Calculated properties

When Sr14Nb6O29 in P1 is calculated with HSE06, the formation energy is -2.95 eV per atom.
In the lab, InS (Pnnm) shows a formation enthalpy of -33 kcal/mol (298 K). When InS in Fm-3m is calculated with r2SCAN+rVV10, the formation energy is -0.56 eV per atom.